Simulation summary

optB88-vdW//rev-vdW-DF2 gives an adsorbate layer of CH$_{3}$CH(CH$_{2}$)CH$_{3}$ on Al$_{3}$Ti(110) with Al termination (A = 1.4 nm²) (remark: not checked against measurements; lies above a mixture of thinner and denser layers in rev-vdW-DF2) a mean formation energy per adsorbate (1.4 per nm², against CH4(g) and H2(g)) of 2.13 eV and a mean formation energy per adsorbate (2.1 per nm², against CH4(g) and H2(g)) of 2.11 eV. rev-vdW-DF2 predicts that the C49-TiSi$_{2}$(021) slab (bulk axes a < c < b) with a layer of O adatoms on its Si-terminated surface (A = 1.36 nm²) (remark: not checked against measurements; lies above a mixture of thinner and denser layers in rev-vdW-DF2) has a mean formation energy per adsorbate (5.9 per nm², against O2(g)) of -3.69 eV and a mean formation energy per adsorbate (7.4 per nm², against O2(g)) of -3.64 eV. rev-vdW-DF2 predicts that an adsorbed NH$_{2}$ layer on Si-terminated h-MoSi$_{2}$(10$\bar{1}$1) (A = 1.07 nm²) (remark: not checked against measurements; the surface itself rearranges; lies above a mixture of thinner and denser layers in rev-vdW-DF2) has a mean formation energy per adsorbate (5.6 per nm², against NH3(g) and H2(g)) of -0.83 eV. optB88-vdW//rev-vdW-DF2 predicts that an adsorbate layer of OH on Mo$_{3}$Si(110) with Si termination (A = 1.35 nm²) (remark: not checked against measurements; lies above a mixture of thinner and denser layers in rev-vdW-DF2) has a mean formation energy per adsorbate (3.0 per nm², against H2O(g) and H2(g)) of -0.91 eV and a mean formation energy per adsorbate (5.9 per nm², against H2O(g) and H2(g)) of -0.90 eV.